Calculated properties

We ran hybrid DFT (HSE06) on the Ni_Zr defect in monoclinic ZrO2 (P21/c, #14) (charge -1, spin 1/2, about C1 symmetry, nucleus: Zr with 7 O at 2.05 to 2.30 Å, 3.8 Å from the atom with the most spin) (remark: not checked against measurements) and found that its ⁹¹Zr nuclear quadrupole coupling constant (NQCC) is -27.9 MHz and its asymmetry parameter of the electric-field-gradient (EFG) tensor is 0.44.
We ran DD-PBE0 on HSE06 geometries on the (Zr_Hf–Y_Hf) defect complex in m-HfO2 (charge 0, spin 1/2, about C1 symmetry, nucleus: O with 2 Hf at 2.14 to 2.16 Å and 1 Y at 2.37 Å, with the most spin) and found that its isotropic ¹⁷O hyperfine constant A_iso is -41.1 MHz, its ¹⁷O dipolar hyperfine coupling T (A∥ = a_iso + 2T) is -116 MHz, its ¹⁷O NQCC is -13.9 MHz and its Voronoi spin population of the atom is 0.775 electrons.